Calculated properties

Within harmonic transition-state theory on RPBE//rev-vdW-DF2, the reaction AlH(CH3)2Cl* + NiCl* → AlH(CH3)Cl* + Ni(CH3)Cl* on Al-terminated NiAl(100) (remark: a bond is so stretched that an adsorbate may be little more than its pieces) is found to have a log10 of the forward rate coefficient in s⁻¹ per surface site at 200 °C, for unit coverages of the reactants of 5.9, a log10 of the forward rate coefficient in s⁻¹ per surface site at 300 °C, for unit coverages of the reactants of 7.1 and a log10 of the forward rate coefficient in s⁻¹ per surface site at 400 °C, for unit coverages of the reactants of 7.9.

Within harmonic transition-state theory on r²SCAN+rVV10//rev-vdW-DF2, the reaction Cu(C2H5)* + H* → Cu* + C2H6* on Al/Cu-terminated θ-CuAl2(101) (remark: the same calculation in rev-vdW-DF2 missed its lab check on barriers) is found to have a log10 of the forward rate coefficient in s⁻¹ per surface site at 200 °C, for unit coverages of the reactants of 0.1, a log10 of the forward rate coefficient in s⁻¹ per surface site at 300 °C, for unit coverages of the reactants of 2.5, a log10 of the forward rate coefficient in s⁻¹ per surface site at 400 °C, for unit coverages of the reactants of 4.1 and a log10 of the site-normalized backward rate constant in s⁻¹ at unit coverages, 300 °C of 0.3.

the reaction Ru(C2H5)Cp(CO)2* → Ru(C2H5)Cp(CO)* + CO* on Ru(0001) precovered with 10.1 O per nm² (1.59 nm² cell) was studied in harmonic transition-state theory on r²SCAN+rVV10//rev-vdW-DF2 (remark: the same calculation in rev-vdW-DF2 missed its lab check on clean surfaces' barriers; may be too fast, as any rise to the separated fragments isn't counted), where its log10(k1/s⁻¹), forward step, T = 200 °C equals 12.4, its log10(k1/s⁻¹), forward step, T = 300 °C equals 12.4 and its log10(k1/s⁻¹), forward step, T = 400 °C equals 12.4.

Within harmonic transition-state theory on RPBE//rev-vdW-DF2, breaking of the H–I bond of surface-bound HI, giving H* and I*, on Ir(111) predosed to 5.8 I per nm² (lateral cell area: 1.03 nm²) is found to have a log10(k1/s⁻¹), forward step, T = 200 °C of 10.6, a log10(k1/s⁻¹), forward step, T = 300 °C of 11.0, a log10(k1/s⁻¹), forward step, T = 400 °C of 11.4 and a log10 of the site-normalized backward rate constant in s⁻¹ at unit coverages, 300 °C of 6.4.

the surface reaction Al(C2H5)3F* → Al(C2H5)3* + F* on aluminum-terminated D023-ZrAl3(110) was studied in harmonic transition-state theory on rev-vdW-DF2 (remark: this method missed its lab check on barriers; further bonds break past the saddle), where its log10(k1/s⁻¹), forward step, T = 200 °C equals 4.3, its log10(k1/s⁻¹), forward step, T = 300 °C equals 5.9, its log10(k1/s⁻¹), forward step, T = 400 °C equals 7.1 and its log10 of the site-normalized backward rate constant in s⁻¹ at unit coverages, 300 °C equals 6.5.

Within harmonic transition-state theory on rev-vdW-DF2, the reaction Ni(CH2CHCH2)(Cp)* → Ni(cyclo[CCHCHCHCH])(CH2CHCH2)* + H* on Ni/Si-terminated NiSi(111) precovered with 7.8 Ni per nm² (lateral cell area: 1.16 nm²) (remark: this method missed its lab check on clean surfaces' barriers; an adsorbed state may be short-lived; may be too fast, as any rise to the separated fragments isn't counted) is found to have a log10(k1/s⁻¹), forward step, T = 200 °C of 5.9, a log10(k1/s⁻¹), forward step, T = 300 °C of 7.1 and a log10(k1/s⁻¹), forward step, T = 400 °C of 8.0.

Within harmonic transition-state theory on r²SCAN+rVV10//rev-vdW-DF2, the formation of AlCl2* and Cl* from AlCl3* on the Al/Co-terminated CoAl(110) slab at an initial coverage of 17.6 Co* per nm² (lateral cell area: 0.91 nm²) (remark: the same calculation in rev-vdW-DF2 missed its lab check on clean surfaces' barriers; the energy of spin polarization is rev-vdW-DF2's; an adsorbed state may be short-lived; it may split as it lands; no saddle was found on the path; the slab's lower magnetic state isn't used; may be too fast, as any rise to the separated fragments isn't counted; further bonds break past the saddle) is found to have a log10(k1/s⁻¹), forward step, T = 200 °C of 11.3, a log10(k1/s⁻¹), forward step, T = 300 °C of 11.7 and a log10(k1/s⁻¹), forward step, T = 400 °C of 12.0.

Within harmonic transition-state theory on RPBE//rev-vdW-DF2, the reaction Mo((CH3)3CN)(N(CH3)2)* → Mo((CH3)3CN)* + N(CH3)2* on Mo/Si-terminated tetragonal MoSi2(110) is found to have a log10(k1/s⁻¹), forward step, T = 200 °C of -3.3, a log10(k1/s⁻¹), forward step, T = 300 °C of -0.5, a log10(k1/s⁻¹), forward step, T = 400 °C of 1.5 and a log10 of the site-normalized backward rate constant in s⁻¹ at unit coverages, 300 °C of 7.1.

Within harmonic transition-state theory on RPBE//rev-vdW-DF2, N2O* → N2* + O* on Rh(111) precovered with 9.9 O/nm² (lateral cell area: 1.01 nm²) (remark: the barrier may be far too high, as the path may not begin at the reactant's lowest pose; the layer rearranges into a higher form than its reference, and a lower one may exist; the search may have missed a lower arrangement of the layer; the reactant is unbound in this method, so this means little) is found to have a log10(k1/s⁻¹), forward step, T = 200 °C of -6.2, a log10(k1/s⁻¹), forward step, T = 300 °C of -3.3 and a log10(k1/s⁻¹), forward step, T = 400 °C of -1.2.

Within harmonic transition-state theory on rev-vdW-DF2, CH3OH* → CH3* + OH* on the Si-terminated ZrSi2(021) surface (c < a < b) (remark: this method missed its lab check on barriers; a lower path, on which other bonds change too, may exist) is found to have a log10(k1/s⁻¹), forward step, T = 200 °C of 0.1, a log10(k1/s⁻¹), forward step, T = 300 °C of 2.5, a log10(k1/s⁻¹), forward step, T = 400 °C of 4.2, a log10 of the site-normalized backward rate constant in s⁻¹ at unit coverages, 300 °C of -17.2 and a base-10 logarithm of the reactive sticking coefficient at 300 °C of -7.6.

the reaction Sc(Me-amd)Cp2* → Sc(CH3NC(CH3)NCH2)Cp2* + H* on Al/Sc-terminated Al3Sc(111) precovered with 6.9 CH3 per nm² (2.03 nm² cell, Me-amd: N,N'-dimethylacetamidinate) was studied in harmonic transition-state theory on RPBE//rev-vdW-DF2 (remark: may be too fast, as any rise to the separated fragments isn't counted; the reactant is unbound in this method, so this means little), where its log10(k1/s⁻¹), forward step, T = 200 °C equals -9.6, its log10(k1/s⁻¹), forward step, T = 300 °C equals -5.8 and its log10(k1/s⁻¹), forward step, T = 400 °C equals -3.1.

Within harmonic transition-state theory on optB88-vdW//rev-vdW-DF2, CH3CH2OH* dissociation to CH3CHOH* + H* at the (111) surface of platinum (remark: the same calculation in rev-vdW-DF2 missed its lab check on barriers) is found to have a log10(k1/s⁻¹), forward step, T = 200 °C of 7.3, a log10(k1/s⁻¹), forward step, T = 300 °C of 8.3, a log10(k1/s⁻¹), forward step, T = 400 °C of 9.0, a log10 of the site-normalized backward rate constant in s⁻¹ at unit coverages, 300 °C of 5.6 and a base-10 logarithm of the reactive sticking coefficient at 300 °C of -1.9.

Within harmonic transition-state theory on RPBE//rev-vdW-DF2, RhCl(CO)2(ad) → Rh(CO)2(ad) + Cl(ad) on Al/Rh-terminated RhAl(110) precovered with CH3CH(CH2)CH3 at 3.0 × 10¹⁴ cm⁻² (lateral cell area: 1.01 nm²) (remark: may be too fast, as any rise to the separated fragments isn't counted) is found to have a log10(k1/s⁻¹), forward step, T = 200 °C of 13.0, a log10(k1/s⁻¹), forward step, T = 300 °C of 13.1, a log10(k1/s⁻¹), forward step, T = 400 °C of 13.1 and a log10 of the reactive uptake coefficient at 300 °C, excluding site blocking by the layer of -0.1.

Within harmonic transition-state theory on r²SCAN+rVV10//rev-vdW-DF2, the reaction Mo(CH2CHCH2)Cp(CO)2* + H* → MoCp(CO)2* + CH3CHCH2* on Mo(110) precovered with 4.6 H per nm² (lateral cell area: 1.75 nm²) (remark: the same calculation in rev-vdW-DF2 missed its lab check on clean surfaces' barriers; a bond is so stretched that an adsorbate may be little more than its pieces; an adsorbed state may be short-lived; a lower path, on which other bonds change too, may exist; the barrier may be too low, as DFT didn't follow the whole path; DFT didn't follow the whole path; may be too fast, as any rise to the separated fragments isn't counted) is found to have a log10 of the forward rate coefficient in s⁻¹ per surface site at 200 °C, for unit coverages of the reactants of 0.6, a log10 of the forward rate coefficient in s⁻¹ per surface site at 300 °C, for unit coverages of the reactants of 2.7 and a log10 of the forward rate coefficient in s⁻¹ per surface site at 400 °C, for unit coverages of the reactants of 4.3.

Within harmonic transition-state theory on rev-vdW-DF2, the reaction Hf(cyclo[CCHCHCHCH])CpCl2* → HfCpCl2* + cyclo[CCHCHCHCH]* on Hf/N-terminated HfN(100) (remark: this method missed its lab check on barriers; the saddle is mainly another motion than the bond's breaking) is found to have a log10(k1/s⁻¹), forward step, T = 200 °C of -1.0, a log10(k1/s⁻¹), forward step, T = 300 °C of 1.4, a log10(k1/s⁻¹), forward step, T = 400 °C of 3.2 and a log10 of the site-normalized backward rate constant in s⁻¹ at unit coverages, 300 °C of 5.1.

decomposition of adsorbed CH3N(CH)NH2 to adsorbed CH3NCH and adsorbed NH2 on the W(110) surface was studied in harmonic transition-state theory on optB88-vdW//rev-vdW-DF2 (remark: the same calculation in rev-vdW-DF2 missed its lab check on barriers), where its log10(k1/s⁻¹), forward step, T = 200 °C equals 11.7, its log10(k1/s⁻¹), forward step, T = 300 °C equals 12.0, its log10(k1/s⁻¹), forward step, T = 400 °C equals 12.2 and its log10 of the site-normalized backward rate constant in s⁻¹ at unit coverages, 300 °C equals -10.7.

the reaction HCN* → CH* + N* on Si-terminated NbSi2(10-12) precovered with 2.0 N per nm² (1.53 nm² cell) was studied in harmonic transition-state theory on rev-vdW-DF2 (remark: this method missed its lab check on clean surfaces' barriers; the surface itself rearranges; the search may have missed a lower arrangement of the layer), where its log10(k1/s⁻¹), forward step, T = 200 °C equals 2.7, its log10(k1/s⁻¹), forward step, T = 300 °C equals 4.6, its log10(k1/s⁻¹), forward step, T = 400 °C equals 5.8 and its log10 of the site-normalized backward rate constant in s⁻¹ at unit coverages, 300 °C equals -1.9.

the reaction SiH2Cl2* → SiH2Cl* + Cl* on Si-terminated MnP-type RhSi(011) (axes b < a < c) precovered with 4.4 CH2CHCH2 per nm² (1.58 nm² cell) was studied in harmonic transition-state theory on rev-vdW-DF2 (remark: this method missed its lab check on clean surfaces' barriers; the barrier may be too high, as the path starts above the reactants' lowest state; the layer rearranges into a higher form than its reference, and a lower one may exist), where its log10(k1/s⁻¹), forward step, T = 200 °C equals -14.4, its log10(k1/s⁻¹), forward step, T = 300 °C equals -9.9, its log10(k1/s⁻¹), forward step, T = 400 °C equals -6.8 and its log10 of the reactive uptake coefficient at 300 °C, excluding site blocking by the layer equals -22.8.

the bond scission of adsorbed CHCHC that gives CHC* and CH* on the Si-terminated (110) surface of Mo5Si3 was studied in harmonic transition-state theory on rev-vdW-DF2 (remark: this method missed its lab check on barriers), where its log10(k1/s⁻¹), forward step, T = 200 °C equals 4.9, its log10(k1/s⁻¹), forward step, T = 300 °C equals 6.3, its log10(k1/s⁻¹), forward step, T = 400 °C equals 7.4 and its log10 of the site-normalized backward rate constant in s⁻¹ at unit coverages, 300 °C equals 5.5.